| Compound | Symmetry | Case | Functional | Cleaving energy [J m-2] |
|---|---|---|---|---|
| NbSeTe | P63mc | sheet, 2 layers | rev-vdW-DF2 | 0.42 |
| CuSnO2 | P4mm | sheet, 3 layers | rev-vdW-DF2 | 0.27 |
| BiSb3Te6 | Pm, no. 6 | two-dimensional structure, 2 layers | MACE-MPA-0+D3(BJ) (machine-learned potential) | 0.50 |
| SrFI | P4/nmm | sheet, 2 layers | SevenNet-0+D3(BJ) (machine-learned potential) | 0.27 |